DFT results

* PbTiAlSnO6 (Pm): OFR2 formation energy -2.21 eV per atom
* Ti4SeS (P-6m2): SOGGA V/N 16.0 Å3/atom
* Pb3SnSSe3 (Cm): DFT-HSE06 (remark: without LO-TO splitting) highest optical phonon frequency at Γ 184 cm-1
* calcium palladium boride CaPd3B (P4mm): rev-vdW-DF2 calculated energy gap 0.00 eV
* CaAgSCl (R3m): DFT-HSE06 calculated minimum direct band gap 2.845 eV
* copper tungsten bromide Cu2WBr6 (R-3): rVV10 density 5.597 g/cm³, average nearest-neighbor distance 2.414 Å, lattice parameter a 6.635 Å
* silver mercury tin sulfide Ag2HgSnS4 (I-42m), uniaxial [001] strain of +1%, laterally clamped: DFT-PBEsol (remark: without LO-TO splitting) highest optical phonon frequency at Γ 323 cm-1
* TiIr intermetallic (Cmmm), (001) in-plane biaxial strain of +0.75%: DFT-HSE06 near-Fermi-level density of states (DOS, window half-width ≈ 0.2 eV) 0.309 states/eV per atom, mean Fermi velocity ⟨v_F⟩ 4.014 10⁵ m/s, strain energy 2.826 meV atom⁻¹, mean in-plane normal stress in the tension-positive convention 4.077 GPa